First-principles data

When Sr5Sb3O12 (#2) (+1.6% uniaxial strain along [010]) is calculated with PBE, the density of states within about 0.4 eV of the Fermi level is 0.098 states/eV per atom, the energy relative to the unstrained cell is 1.464 meV/atom and the uniaxial stress, positive in tension is 2.123 GPa. We ran LDA on Eu4Ag3InAs4 (P-6m2) (remark: doubtful) and found that its density of states within about 0.4 eV of the Fermi level is 1.043 states/eV per atom and its spin polarisation near the Fermi level is 72.23 %.